Simulation summary

compound & space group & system & theory & remark & result \\
\hline
Sc$_4$S(10-11) & R-3m & 11.7 Å film & r²SCAN & - & computed band gap 0.00 eV \\
Sc2S3 & R-3 & neutral Sc vacancy (site 3 of 3), 30-atom cell, S-rich & AM05 & doubtful: it includes the strain energy of another functional's geometry & formation energy 3.97 eV \\
MnC4N6 & P4_2/mnm & - & PBEsol & not the ground state & formation energy 0.28 eV per atom \\
Ca2TeF2 & I4/mmm & La substituting for Ca, 1 in 10 & rMS-RPBEl & doubtful: it includes the strain energy of another functional's geometry & substitution energy 0.79 eV \\
IrCo2Ga & F-43m & - & PBEsol & - & formation energy -0.09 eV per atom \\
Hf$_2$MoRu & P4/mmm & neutral Ru on the Hf site, 32-atom cell & r²SCAN & - & density of states within about 0.4 eV of the Fermi level 0.793 states/eV per atom \\
KBaSb & P6$_3$/mmc & Ca-on-Ba substitution, 1 in 12 & HSE06 & - & computed widest gap near the Fermi level 0.846 eV; computed gap between filled and empty levels 0.846 eV \\
Sn3S2SeTe3 & R3 & - & SCAN & - & density of states within about 0.4 eV of the Fermi level 0.265 states/eV per atom \\
AgSn$_5$Sb$_4$(100) & I4/mmm & 6.0 Å film & HSE06 & - & work function 4.30 eV \\
A15 Cr$_3$Rh & - & - & EV93 & - & density of states within about 0.4 eV of the Fermi level 1.417 states/eV per atom \\
AsS2 & P21 & Pd substituting for S (site 8 of 8), 1 in 16 & r²SCAN+rVV10 & - & lattice constant a 7.246 Å; lattice constant b 9.849 Å; lattice constant c 7.800 Å; mean distance from the doped site to its nearest neighbour 2.317 Å; change in volume per atom -1.623 % \\
CaLaZnIn(110) & F-43m & 10.7 Å film & LDA & doubtful & density of states within about 0.2 eV of the Fermi level 0.706 states/eV per atom \\